Pd<sub>2</sub>SnGe [#31] / DFT (LDA) / formation enthalpy -0.54 eV atom⁻¹
B2 PtAl [Pm-3m] / PW91+SOC / N(E) within ~0.2 eV of E<sub>F</sub> 0.339 states/eV per atom